Simulation summary

InGaZnO4 (amorphous, low density, 4.75 g/cm³), Zn atom (bonded to 4 O; 2.41 Å from the defect) at interstitial H (charge -1; as a hydroxyl; nearest metals Ga at 2.3 Å, Zn at 2.4 Å, In at 2.6 Å, Zn at 2.9 Å and In at 3.0 Å); LAK on r²SCAN geometries (remark: such values missed their lab check; a learned potential made the glass; metals trap two of the electrons, and in HSE06 such forms are almost never as stable as charge +1); quadrupole coupling C_Q of ⁶⁷Zn: -23.6 MHz